First-principles data

r2SCAN on r2SCAN+rVV10 geometries run on phosphosilicate glass (PSG) with P:Si = 1:8 (Si32P4O74 model), one Cl2 molecule, at one cell's bottleneck, in a ring of 9 Si and 9 O atoms, centred 1.74 Å from the nearest atom of the undisturbed glass, closest contact Cl to O 2.64 Å (remark: not checked against measurements; the glass is a bond-switching model) finished: energy barrier for permeation from the gas phase to the highest saddle point on the most favourable path through the glass = 1.97 eV, diffusion barrier (highest point on the lowest-barrier path through the glass, relative to the lowest-energy site) = 1.94 eV
r2SCAN+rVV10//rev-vdW-DF2 run on the reaction SiClF3* → SiF3* + Cl* on Ni-terminated δ-Ni2Si(100) (axes b < a < c) (remark: not checked against measurements) finished: reaction energy E_rxn, non-interacting separate adsorbates = -0.96 eV
r2SCAN+rVV10 run on Ruddlesden-Popper Sr3Ti2O7 with 2 Ti replaced by Sn per 2 formula units, lowest arrangement found, stress-free, space group P21/m (remark: not checked against measurements) finished: computed electronic band gap = 3.72 eV
hybrid DFT (HSE06) run on sinoite (disilicon dinitride oxide), vacancy–Al complex (VN–AlSi), charge -1, spin 1/2, about C1 symmetry, nucleus: O with 2 Si at 1.62 to 1.65 Å, 1.65 Å from the atom with the most spin finished: ¹⁷O Fermi contact term = -26.4 MHz, electron–nuclear dipolar coupling constant T for ¹⁷O (A∥ = A_iso + 2T) = -5.93 MHz, nuclear quadrupole coupling constant of ¹⁷O = -5.13 MHz, nuclear quadrupole coupling asymmetry η = 0.18, net unpaired spin inside the atomic Voronoi polyhedron = 0.036 electrons, l = 0 projected spin population in the atom's PAW sphere = 0.003 electrons
r2SCAN+rVV10 run on wurtzite AlN doped with 8.33% Lu on the cation sites, (0001) film at +1% biaxial strain, one quasi-random Al44Lu4N48 cell (remark: not checked against measurements) finished: a lattice parameter = 3.188 Å, c-axis lattice parameter = 4.973 Å
r2SCAN+rVV10//rev-vdW-DF2 run on the reaction Si(CH3)2(N(CH3)2)* → Si(CH3)(N(CH3)2)* + CH3* on Mo(110) (remark: the same calculation in rev-vdW-DF2 missed its lab check) finished: transition-state energy relative to the adsorbed reactant = 0.60 eV
rev-vdW-DF2 run on bilayer of α-In2Se3 (fourfold side down) on α-In2Se3 (fourfold side up) in AcBbA BaAcB stacking, sites lettered from the bottom, anions in capitals (remark: not checked against measurements) finished: rigid-layer shear mode frequency = 10.7 cm-1, interlayer breathing mode frequency in the rigid-layer approximation = 21.5 cm-1
r2SCAN on r2SCAN+rVV10 geometries run on clean (110) surface of RuAl, Cl atom (bonded to Mo, and to Al and 2 Ru of the surface) of intact adsorbed MoO2Cl2, coverage 1.00 per nm² (remark: partly dissociated, with a bond stretched by over 18%; at best metastable, as a reacted form is lower) finished: ground-state Bader charge of Cl = -0.67 e, Bader charge on core-ionised Cl, counting the hole's positive charge = -0.12 e, adsorbate's uptake of Bader electrons in response to core ionisation (overstates the charge transfer) = 0.60
optB86b-vdW run on bilayer of WSSe (S-W-Se from the bottom) on MoSe2 sliding from AbA BcB to AbA CaC stacking, sites lettered from the bottom, anions in capitals, strained to a common lattice (remark: not checked against measurements; sensitive to the choice of valence shells) finished: interlayer binding energy (in AbA BcB stacking) = 25.15 meV/Å², sliding barrier (out of AbA BcB stacking) = 19.09 meV per unit cell, sliding barrier per area (out of AbA BcB stacking) = 2.076 meV/Å², interlayer sliding barrier starting from the AbA CaC configuration = 13.38 meV per unit cell, peak interlayer shear stress (out of AbA BcB stacking) = 537 MPa
rev-vdW-DF2//r2SCAN+rVV10 run on α-cristobalite SiO2(101) with 4.9 F per nm², reaction Si* + F* + Hacnac(g) → Si(acnac)* + HF(g) (acnac = 4-iminopent-2-en-2-olate) at a top Si atom (originally bonded to 3 O and 1 F), 1.63 nm² cell (remark: not checked against measurements) finished: energy of reaction for ligand uptake = 0.29 eV
DFT (r2SCAN) run on cubic zirconium nitride (ZrN) (space group Fm-3m, cubic), C_i diffusion, at rest C takes a site of N and pushes that atom out, at the highest saddle for diffusion in three dimensions, C next to 4 N and 4 Zr (remark: rough, from a coarse k-mesh) finished: relaxation volume ΔV_rel = 12.3 Å³
hybrid DFT (HSE06) run on w-aluminum nitride, H–C complex (H_i–C_N), charge -1, spin 1/2, about Cs symmetry, nucleus: N with 4 Al at 1.87 to 1.90 Å, 2.62 Å from the atom with the most spin (remark: this charge is never the stable one) finished: a_iso(¹⁴N) = 8.16 MHz, ¹⁴N anisotropic hyperfine constant b (A∥ = a + 2b) = 1.61 MHz, quadrupolar coupling constant C_Q for nitrogen-14 = 0.10 MHz, nuclear quadrupole coupling asymmetry η = 0.47, net unpaired spin inside the atomic Voronoi polyhedron = 0.031 electrons, l = 0 projected spin population in the atom's PAW sphere = 0.003 electrons
optB88-vdW//rev-vdW-DF2 run on CH2NH2* on γ-TiAl(110) with Al termination (remark: the same calculation in rev-vdW-DF2 missed its lab check) finished: reaction energy to form it from the gases CH4, NH3 and H2 = 0.55 eV
DFT (r2SCAN) run on amorphous In-Ga-Zn-O (In:Ga:Zn = 5:1:3), Zn atom (bonded to 4 O; 3.93 Å from the defect) at an O vacancy (charge +2; the missing O was bonded to 2 In, 1 Ga and 1 Zn; nearest metals In at 2.3 Å, In at 2.3 Å, Zn at 2.5 Å, Ga at 2.9 Å and In at 3.3 Å) (remark: such values missed their lab check; a learned potential made the glass; the structure isn't a minimum in HSE06; includes a lasting rearrangement of the glass) finished: nuclear quadrupole coupling constant C_Q of ⁶⁷Zn = 25.0 MHz, asymmetry parameter of the nuclear quadrupole interaction = 0.66
a collision-limit estimate on CCSD(T)//PBE0-D3(BJ) run on gas-phase reaction AlBr3(OMe2) → AlBr3 + Me2O (remark: not checked against measurements) finished: upper limit of log10 k∞ (k∞ in s⁻¹) at 200 °C = 3.2, upper limit of log10 k∞ (k∞ in s⁻¹) at 300 °C = 5.8, upper limit of log10 k∞ (k∞ in s⁻¹) at 400 °C = 7.6
r2SCAN + T-matrix and Boltzmann transport run on 4H-silicon carbide (space group P63mc, hexagonal), Ba incorporated on the Si sublattice (BaSi), 4H polytype, quasi-cubic (k) Si site, charge -2, no free-carrier scattering, averaged over directions (remark: this method missed its lab check on dopants that give free carriers; the defect's scattering is probably a little low; rough, as it's largely extrapolated to long waves) finished: lattice part of the thermal conductivity at room temperature with 1 × 10²¹ defects per cm³ = 36.8 W/mK